B2NP (Pmn21); PET-MAD-S 1.6+D3(BJ) (machine-learned potential); volume: 9 Å³ per atom
Co2Fe3 (C2/m), -1.2% biaxial strain in the (001) plane; MEAM (force field); minimum optical phonon frequency ω_min at the Γ point (imaginary modes negative): 102.9 cm^-1